DFT results

Task: estimate the r²SCAN result for boron at a substitutional site adjacent to carbon at an interstitial site in diamond cubic Si (charge 0, C2v symmetry, local vibrational mode: the highest of 4, mainly a stretch of C-B).
Answer: harmonic wavenumber 1161 cm-1, harmonic wavenumber (64-site cell, one k-point) 1163 cm-1, harmonic wavenumber (¹³C in place of ¹²C at the defect's C) 1139 cm-1 and harmonic wavenumber (¹⁰B in place of ¹¹B at the defect's B) 1190 cm-1